An O atom (bonded to 1 In, 1 Ga and 2 Zn; 3.41 Å from the defect) at an O vacancy (charge 0; the missing O was bonded to 2 In and 1 Zn; nearest metals Zn at 1.3 Å, In at 2.1 Å, In at 2.2 Å, Ga at 2.9 Å and Ga at 3.0 Å) in amorphous indium gallium zinc oxide with an atomic ratio of In:Ga:Zn = 2:1:3 was studied in HSE06 on r²SCAN geometries (remark: such values missed their lab check; a learned potential made the glass), where its ¹⁷O quadrupole coupling C_Q (eQV_zz/h) equals -3.16 MHz. Within DD-RSH-CAM, interstitial As in rhombohedral Sb2Te3 (space group R-3m) (remark: an unsure finite-size correction; a lower state may be missing; spin-orbit coupling matters here, and is left out; a charge may not be stable; this method missed its lab check) is found to have a (+3/−1) level relative to the valence band maximum of 0.04 eV and a (+3/−1) level's depth below the conduction band minimum of 0.24 eV. Al-terminated NiAl(100) with one Al atom in the surface plane replaced by Hf was studied in rev-vdW-DF2, where its perpendicular height of hafnium measured from the outermost atoms of the clean surface equals 0.37 Å, its displacement Δr of Hf from its nominal lattice site equals 0.37 Å, its d_min(Hf–Ni) equals 2.64 Å, its d_min(Hf–Al) equals 2.93 Å, its AIM atomic charge q_Hf equals 1.09 e and its max. host atom displacement equals 0.07 Å. An O atom (neighbours Zn at 1.96 Å (which has 4 O), Zn at 1.97 Å (4 O), In at 2.18 Å (6 O), Zn at 2.35 Å (5 O)) in indium zinc oxide (amorphous, 1 In per 5 Zn) (defect-free, quenched sample 6, 1 eV broadening, energy scale calibrated to ZnO's measured peak) was studied in r²SCAN with half a core hole (remark: such values missed their lab check; a learned potential made the glass), where its O K-edge XANES onset energy at σ = 0.25 Mb equals 531.28 eV, its spectral centroid Ec of the oxygen K-edge absorption in the range 528 to 548 eV equals 538.42 eV, its photon energy of the 1st of 3 absorption maxima at the oxygen K edge equals 533.9 eV, its O K-edge absorption peak energy (2nd of 3 peaks) equals 537.0 eV and its O K-edge absorption peak energy (3rd of 3 peaks) equals 542.6 eV. MoO2(acac)2 adsorbed on Mo(321) precovered with 5.4 Al per nm² (1.67 nm² cell, acac: acetylacetonate) was studied in r²SCAN+rVV10//rev-vdW-DF2 (remark: the same calculation in rev-vdW-DF2 missed its lab check on clean surfaces), where its adsorption energy E_ads (negative = bound) equals -6.81 eV. Ag on Si's site in beta-Si3N4 (space group P63/m) (charge -2, spin 1/2, about Cs symmetry, nucleus: Ag with 4 N at 2.04 to 2.09 Å, part of the defect and with the most spin) was studied in HSE06 (remark: transition-metal guests' couplings missed their lab check; the orbital term is left out, and may be large), where its isotropic hyperfine coupling constant of ¹⁰⁷Ag equals 68.7 MHz and its (A∥ − A_iso)/2 for ¹⁰⁷Ag equals -32.3 MHz. Within r²SCAN with HSE06 band edges, a substitutional Li impurity at the B site (LiB) in cubic BAs (in the growth that favours it most, with chemical potentials relative to the elements of -1.27 eV for Li and -0.24 eV for B) (remark: the defect may not keep this charge in a larger cell; not checked against measurements) is found to have a defect formation energy at the valence band maximum (q = +2) of 3.87 eV. Within r2SCAN, an O atom (bonded to 2 Ga and 1 Zn; 2.55 Å from the defect) at an O vacancy (charge +2; the missing O was bonded to 2 Ga and 1 Zn; nearest metals Ga at 2.1 Å, Zn at 2.1 Å, Ga at 2.5 Å, Zn at 2.8 Å and Ga at 3.1 Å) in gallium zinc oxide (amorphous, 2 Ga per 1 Zn) (remark: not checked against measurements; a learned potential made the glass; includes a lasting rearrangement of the glass; without the cell's charged background, about 0.2 eV higher per unit of positive charge; with the core hole its sign may differ) is found to have an initial-state chemical shift of the O 1s binding energy from its mean in the defect-free film of 0.26 eV and an initial-state contribution to the O 1s binding energy shift, referenced to the same atom with no defect present of 0.36 eV. Within ωB97M-V/C-PCM//B3LYP-D4, the aqueous oxidation of the Si-H bond of Si(SiH3)3-H (a cluster model of silicon) by HO2⁻ (6 further explicit waters, etchant at 1 mol/L, one-step oxidation) (remark: this method missed its lab check; the change with temperature is unreliable; probably too high, as this functional overestimates saddles with a long O-O bond) is found to have a base-10 logarithm of the per-bond Eyring rate in s⁻¹ at 80 °C and an etchant concentration of 1 mol L⁻¹ of -2.9. Interstitial N next to interstitial N in wurtzite AlN (space group P63mc) (charge -1, C1 symmetry) was studied in PBEsol at r²SCAN's lattice (remark: the defect has a further local mode, which wasn't calculated), where its d_min(N–N) at the defect equals 1.334 Å. Within RPBE//rev-vdW-DF2, SiH2I2* dissociation into SiHI2* and H* on Si-terminated CoSi2(111) with 6.3 preadsorbed I atoms per nm² (1.12 nm² cell) (remark: the layer has a lower arrangement that the search missed; the reactant is unbound in this method, so this means little) is found to have a forward barrier Ea,fwd, referenced to the adsorbed reactant of 1.31 eV. Within r2SCAN, F on O's site next to Y on Hf's site in HfSiO4 (space group I41/amd) (in its lowest form at each charge) (remark: not checked against measurements) is found to have a minimum principal component of the elastic dipole tensor for q = 0 (positive = expansive) of 11.0 eV, a second-largest principal component of the elastic dipole tensor for charge state 0 (positive if the defect expands the lattice) of 12.3 eV and a highest principal component of the elastic dipole tensor, P_max (charge state 0, positive for expansion of the host) of 15.7 eV. F⁻ attack on SiH(OH)2-H in water with cleavage of the Si–H bond (3 further explicit waters, etchant at 1 mol/L, associative path) was studied in ωB97M-V/C-PCM//B3LYP-D4 (remark: this method missed its lab check; the change with temperature is unreliable), where its base-10 logarithm of the per-bond Eyring rate in s⁻¹ at 80 °C and an etchant concentration of 1 mol L⁻¹ equals 1.9. Within HSE06, a near-interface Si dangling bond (three N neighbours) with an extra Br, SiO2 on Si3N4 (6.8 Å into the amorphous Si3N4 from interface 1) (remark: one site in one model; this method missed its lab check) is found to have an a_iso (14N, atom with the most spin, q = +1) of 46.7 MHz. Within PBEsol on r²SCAN geometries, Ir migration by the vacancy mechanism in MoC (space group P-6m2) (on C's site, paired with a vacancy of C) (remark: not checked against measurements; may not be converged with the cell's size; the host rearranges differently round the pair and the lone vacancy) is found to have a binding energy of the solute–vacancy pair (positive values mean binding) of 1.26 eV. Within HSE06, a substitutional Se impurity at the O site (SeO) in monoclinic ZrO2 (space group P2_1/c, #14) (on the O site with 3 Zr neighbours at a mean 2.09 Å, net spin 1 μB at charge +1 and 0 μB at charge 0) (remark: it has rearranged away from the named sites; one charge is never the lowest (negative U)) is found to have a (+1/0) level relative to the valence band maximum of 2.01 eV and a (+1/0) level's depth below the conduction band minimum of 3.28 eV. The Cu interstitial (Cu_i) in zinc-blende Si0.5Ge0.5 (an ordered alloy, net spin 0 μB at charge +1 and 1 μB at charge 0) was studied in HSE06, where its configuration coordinate displacement ΔQ for the +1/0 transition equals 0.38 amu^½ Å and its peak atomic displacement for the +1/0 charge-state pair equals 0.02 Å. A free-standing 1.14 nm thick (110) film of WSi2 (space group I4/mmm) (5 atomic layers, with 5.6 F atoms/nm² adsorbed in an ordered layer on the top face) was studied in PBEsol on rescaled r²SCAN geometries (remark: this method missed its lab check on elements' work functions), where its mean work function φ (upper and lower surfaces) equals 5.20 eV. Within HSE06 on r²SCAN geometries, an O atom (of a hydroxyl; neighbours In at 2.19 Å (which has 6 O), In at 2.23 Å (6 O), Ga at 2.24 Å (6 O); H at 0.981 Å; 0.98 Å from the defect) at interstitial H (charge -1; as a hydroxyl; nearest metals Ga at 2.6 Å, In at 2.7 Å, In at 2.7 Å, In at 2.8 Å and Ga at 3.0 Å) in indium gallium oxide (amorphous, 2 In per 1 Ga) (remark: such values missed their lab check; a learned potential made the glass; it may ionize in a larger cell; metals trap two of the electrons, and in HSE06 such forms are almost never as stable as charge +1) is found to have a ¹⁷O quadrupole coupling C_Q (eQV_zz/h) of -5.74 MHz and an EFG tensor asymmetry of 0.78. Within r²SCAN+rVV10//rev-vdW-DF2, H2 adsorbate on RuSi(110) in the CsCl structure, terminated by both Ru and Si, carrying 14.4 preadsorbed Si per nm² (0.97 nm² cell) (remark: the same calculation in rev-vdW-DF2 missed its lab check on clean surfaces) is found to have an adsorption energy E_ads (negative = bound) of -0.05 eV. the reaction Rh(MeCp)(chd)* → Rh(MeCp)* + chd* on Rh(211) precovered with 7.3 CO per nm² (1.78 nm² cell, chd: 1,3-cyclohexadiene) was studied in harmonic transition-state theory on r²SCAN+rVV10//rev-vdW-DF2 (remark: the same calculation in rev-vdW-DF2 missed its lab check on clean surfaces' barriers; the saddle has no imaginary mode on a rigid slab; the layer rearranges into a higher form than its reference, and a lower one may exist; the saddle is mainly another motion than the bond's breaking; the slab's lower magnetic state isn't used; may be too fast, as any rise to the separated fragments isn't counted), where its log₁₀ of the forward rate constant kf (s⁻¹) at 200 °C equals -3.2, its log₁₀ of the forward rate constant kf (s⁻¹) at 300 °C equals -0.5, its log₁₀ of the forward rate constant kf (s⁻¹) at 400 °C equals 1.4 and its decadic logarithm of the reactive sticking coefficient at 300 °C in the absence of blocking by the layer equals 0.0. Within RPBE, a Ge dangling bond (backed by three Ge) near the interface of HfO2 on Ge(001) (0.7 Å into the Ge from interface 2, the lower (001) face of Ge against HfO2, total charge 0, reaction: Ge-H + HF → Ge-F + H2) (remark: one path at one site in one model; an end point may not be fully relaxed; more than one step, with one saddle converged; HSE06 and r2SCAN have different tops; not checked against measurements) is found to have a ΔETS relative to a lone neutral passivated DB and HF gas of 1.26 eV. The reaction As-Se + H2 → As-H + H-Se of one molecule with one As-Se bond in a-As2Se3 (at one 2.44 Å bond picked for a low transition state, with the attacked As bonded to 3 Se, and the leaving Se to 2 As at an angle of 84° to the bond) was studied in transition-state theory on r²SCAN+rVV10 (remark: not checked against measurements; a learned potential made the glass; other bonds change too; no tunnelling or back reaction), where its base-10 logarithm of the ZPE-inclusive rate prefactor in s⁻¹ at 25 °C equals 12.4, its log₁₀ of the elementary-step rate constant in s⁻¹ once the molecule has reached the bond, at 400 °C equals 5.6, its log10 of the number of reactions per bond per second at 400 °C when equilibrated with the gas at 1 bar equals -1.8, its base-10 logarithm of the ZPE-inclusive rate prefactor in s⁻¹ at 400 °C equals 12.1, its log₁₀ of the elementary-step rate constant in s⁻¹ once the molecule has reached the bond, at 900 °C equals 8.2 and its log10 of the number of reactions per bond per second at 900 °C when equilibrated with the gas at 1 bar equals 2.0. The etch step (*O)3Si(NH2) + HF(g) → (*O)2SiF(NH2) + *OH (HF breaking the Si-O back bond, with a neighbouring group of the surface as the proton's relay) on α-cristobalite SiO2(101) at 4.9 NH2/nm² (1.63 nm² cell) was studied in HSE06-D3(BJ)//r²SCAN+rVV10 (remark: not checked against measurements; the surface is metastable, as it has a lower form), where its initial-state adsorption energy Ead (negative for binding) equals -0.69 eV, its energy of reaction (infinitely separated reactants to product) equals -0.16 eV and its energy of reaction from isolated reactants to product at the most favorable site sampled equals -0.42 eV. Within TASK on r²SCAN geometries, S-substituted GaAlAs2 (P-4m2, 1.56% of As atoms replaced, dopant density 3.4×10²⁰ cm⁻³) (ordered alloy, periodic array of neutral dopants, at the undoped r2SCAN lattice, no spin-orbit coupling) (remark: not checked against measurements) is found to have an energy of the Γ valley above the CBM (undoped) of 0.161 eV, a change with doping in the energy of the zone-centre valley relative to the conduction band edge of -0.020 eV, an energy of the conduction valley at 0.94 along Γ→M above the CBM, undoped host of 0.354 eV and a Δ energy of the conduction valley 0.94 of the way from Γ to M above the CBM, doped vs. undoped of 0.024 eV. A substitutional Au impurity at the In site (AuIn) in ZnInGaO4 (space group R3m, #160) (ordered model, neutral) was studied in r2SCAN, where its Au-O bond length (4 nearest O atoms) equals 2.06 Å, its Au–O bond-stretching force constant (4 nearest O neighbours) equals 10.4 eV/Å², its interatomic distance r(Au–O) to the 5th closest O atom equals 2.60 Å, its Au–O stretching force constant for the 5th nearest O atom equals 1.3 eV/Å², its interatomic distance r(Au–O) to the 6th closest O atom equals 2.63 Å and its Au–O stretching force constant for the 6th nearest O atom equals 1.1 eV/Å². Within DD-PBE0, F on O's site in amorphous In-Ga oxide (In:Ga = 1:2) (at an O site originally bonded to Ga at 1.83 Å, In at 2.06 Å, In at 2.15 Å, Fermi level at the conduction band minimum, against ½F2 and ½O2) (remark: a learned potential made the glass; not checked against measurements; one site in one model; it settled at another place or with other bonds; includes a lasting rearrangement of the glass) is found to have an E_f (q = +1) of 0.00 eV. O-substituted GaP (F-43m, 3.12% O occupancy on the P site, 7.7×10²⁰ cm⁻³) (periodic array of neutral dopants, at the undoped r2SCAN lattice, no spin-orbit coupling) was studied in TASK on r²SCAN geometries (remark: not checked against measurements), where its rms electron–impurity matrix element times supercell volume at momentum transfer 1.15 Å⁻¹, 0.03 eV from the band edge equals 28 eV Å³. The reaction GeCl3* → GeCl2* + Cl* (decomposition of an adsorbed fragment; the group's Cl moves to a surface Si atom that is two bonds from its site, and its Ge atom bonds to a surface Si atom that is two bonds from its site) at the two atoms of one dimer (Si-GeCl3 and Si-Cl) on Si(001)-(2×1) with no spectator adsorbates around the reaction site (2.36 nm² cell) was studied in r²SCAN+rVV10 (remark: not checked against measurements; the surface rearranged as it relaxed), where its ΔE_rxn, product at the best site found equals -1.23 eV. Within RPBE on rescaled r²SCAN geometries, one F atom captured by the N monovacancy in Ta4N5 (space group I4/m, #87) (the lowest of the inequivalent N sites, F next to 4 Ta and 12 N) (remark: not checked against measurements; includes the vacancy's move to another kind of site) is found to have a binding energy of interstitial fluorine to the vacancy excluding ZPE (positive for attraction) of 3.20 eV and a F–vacancy binding energy (relative to interstitial F, positive for attraction, with r2SCAN ZPE correction) of 3.23 eV. Within r²SCAN with half a core hole, an O atom (neighbours Ga at 1.82 Å (which has 4 O), Ga at 1.88 Å (4 O), In at 2.15 Å (5 O)) in amorphous In-Ga-Zn oxide (In:Ga:Zn = 1:2:1) (defect-free, quenched sample 7, 1 eV broadening, energy scale calibrated to ZnO's measured peak) (remark: not checked against measurements; a learned potential made the glass) is found to have a cross section at the 1st of 4 maxima in the O K-edge NEXAFS spectrum of 0.98 Mb, an O K-edge absorption cross section at the 2nd of 4 peaks of 0.97 Mb, a maximum cross-section of the 3rd of 4 peaks in the O K-edge absorption spectrum of 0.96 Mb and an O K-edge XAS intensity at the top of peak 4 of 4 (as a cross section) of 0.46 Mb. dissociation of adsorbed Al(CH3)Cl into Al(CH3)* and Cl* on Al-terminated ZrAl3(110) (D0₂₃ structure) was studied in rev-vdW-DF2, where its Al-Cl bond length in the transition state (breaking bond) equals 3.12 Å, its imaginary frequency of the transition state (magnitude, rigid slab) equals 61 cm^-1, its net charge on the adsorbate at the saddle point (Bader partitioning) equals -0.80 e and its change in forward activation energy on including zero-point energy equals -0.01 eV.